Cu2O(100) with 5.6 bridging OH/nm² standing in for copper's native oxide, carrying the product of the reaction O-H* + WF6 → O-WF5* + HF, reaction WF5* + H2 → WHF4* + HF, 1.43 nm² surface unit cell
functional: HSE06-D3(BJ)//r2SCAN+rVV10
remark: not checked against measurements
E(separated products) − E(separated reactants): 1.47 eV

clean (10-10) facet of Ru, reaction [C6H6N]* + MoCl5 → Cl* + [C6H6N]MoCl4* at a full inhibitor layer of aniline (bound by aniline → C6H6N* + ½ H2; 3.3 per nm²), 0.92 nm² surface unit cell
functional: r2SCAN+rVV10
remark: not checked against measurements; r2SCAN+rVV10's magnetism here may be an artefact
adsorbed-product state energy with respect to the isolated reactants: -1.84 eV

amorphous HfO2 with 6.7 OH per nm², reaction O-H* + GeCl4 → O-GeCl3* + HCl, 1.19 nm² cell
functional: HSE06-D3(BJ)//r2SCAN+rVV10
remark: not checked against measurements; one patch of a glass that a learned potential made
adsorbed-product state energy with respect to the isolated reactants: -0.99 eV
E(separated products) − E(separated reactants): -0.61 eV
byproduct desorption energy, E_des: 0.39 eV

(2×1)-O/W(110) with 1/2 ML of O at 3-fold sites, reaction [C6H6N]* + HfCl4 → Cl* + [C6H6N]HfCl3 at a full inhibitor layer of aniline (bound by aniline → C6H6N* + ½ H2; 3.5 per nm²), 1.70 nm² surface unit cell
functional: r2SCAN+rVV10
remark: not checked against measurements
E(separated products) − E(separated reactants): 0.72 eV

Si(100)-(2×1), with one H on each dimer atom, carrying the product of Si-H* + MoCp2H2 → Si-MoH2(C5H5)* + CpH, reaction MoH2(C5H5)* + H2 → MoH3* + CpH, 1.18 nm² surface unit cell
functional: ωB97M-V//r2SCAN+rVV10
remark: not checked against measurements; the precursor's own reaction is doubtful
adsorbed-product state energy with respect to the isolated reactants: 0.14 eV
E(separated products) − E(separated reactants): 3.26 eV
byproduct desorption energy, E_des: 3.11 eV

amorphous SiO2 surface bearing 4.1 OH groups per nm², reaction O-H* + Mo(MeCp)(CO)2(NO) → O-Mo(CO)2(NO)* + MeCpH (Mo(MeCp)(CO)2(NO) = dicarbonyl(methylcyclopentadienyl)(nitrosyl)molybdenum) at a full inhibitor layer of (dimethylamino)trimethylsilane (bound by SiMe3(NMe2) + H* → SiC3H9* + C2H7N; 2.8 per nm²), 1.45 nm² surface unit cell
functional: optB88-vdW//r2SCAN+rVV10
remark: not checked against measurements; one patch of a glass that a learned potential made; the slab has a lower form
adsorbed-product state energy with respect to the isolated reactants: 1.03 eV
E(separated products) − E(separated reactants): 0.97 eV

clean (100) surface of TiN, reaction ZrCp(NMe2)3 → C11H22N3Zr* + H* (by C-H scission, with the H going to the surface's N; ZrCp(NMe2)3 = (cyclopentadienyl)tris(dimethylamido)zirconium), 1.16 nm² surface unit cell
functional: RPBE//r2SCAN+rVV10
remark: not checked against measurements
energy change from isolated reactants to adsorbed products, surface annealed: 2.41 eV

bare NiAl(110), reaction [C4H9S]* + MoO2Cl2 → Cl* + [C4H9S]MoO2Cl at a full inhibitor layer of butanethiol (bound by BuSH → C4H9S* + ½ H2; 6.5 per nm²), 0.92 nm² cell
functional: rev-vdW-DF2//r2SCAN+rVV10
remark: not checked against measurements
E(separated products) − E(separated reactants): 0.23 eV